D022 Al3V (space group I4/mmm, tetragonal), Al3Ti-type structure | RPBE + Boltzmann transport (remark: the same calculation in r2SCAN missed its lab check) | electron mean free path λ along a at 295 K, from the ρλ product and the phonon-limited resistivity 21.8 nm | electron mean free path λ along c at 295 K, from the ρλ product and the phonon-limited resistivity 19.7 nm | current-weighted electron mean free path along the a axis at 295 K 31.2 nm | c-axis electron mean free path at 295 K (current-weighted average) 32.0 nm
H/Si(001)-(2×1) (fully covered apart from the reacting sites), band of the Ge-Si stretch of SiH3 bonded to Ge (mixed with the motion of the slab's own bonds; one mode per cell) at the reacting site after the step SiH3Cl(g) → SiH3* + Cl* (at neighbouring atoms of two dimers in one row (bare Ge and bare Ge)), simulation cell of 2.4 nm² | rev-vdW-DF2 (remark: the product may have lower forms) | harmonic vibrational wavenumber ν̃ 336 cm^-1
the reaction cyclo[CH2CH2CH2CH2CH2CH]* → cyclo[CH2CH2CH2CH2CHCH]* + H* on Si-terminated C54-TiSi2(111) | RPBE//rev-vdW-DF2 | barrier height from the adsorbed reactant to the transition state 1.57 eV
Si2N2O in the amorphous state, reaction Si-O + HF → Si-F + H-O of one molecule with one Si-O bond, scission of one 1.63 Å bond chosen for its low-lying transition state, with 3 O and 1 N around the attacked silicon and 2 Si subtending 122° at the leaving oxygen | transition-state theory on r²SCAN+rVV10 (remark: not checked against measurements; a learned potential made the glass; the attacked bond doesn't fully break; no tunnelling or back reaction) | decadic logarithm of the kinetic prefactor in s⁻¹ with the zero-point vibrational term at 900 °C 12.6